aqueous [Ta(C7H5O2)(OH)4(H2O)], octahedral, singlet, ligand bound by 1 carboxyl O; ligand, in any protonation state: benzoate by B3LYP-D4/C-PCM with 12 explicit outer waters → average bond distance between Ta and the carboxyl O of the ligand 2.130 Å, average Ta–OH bond length 1.930 Å, Ta–water bond distance (avg.) 2.266 Å, H-bond count with outer waters (solute as donor) 5, n_HB accepted from outer-shell waters 5